{"compound": "hydroxylated α-quartz SiO₂(0001) (9.7 geminal OH/nm²)", "system": "C atom (bonded to 2 H, C and Al; one of 3 alike) of intact adsorbed AlEt3, adsorption density 0.70 nm⁻²", "method": "r²SCAN+rVV10", "bond length d(C-H) [angstrom]": 1.10, "C–C bond length [angstrom]": 1.54, "bond length d(C-Al) [angstrom]": 1.99, "height z (z = 0 at the top heavy atom of the adsorbate-free surface) [angstrom]": 2.0}